* rhombohedral Ag₂Ni₃In [R-3m]: PET-OMat-S (machine-learned potential) softest optical mode frequency at q = 0 (negative if unstable) 49.18 cm-1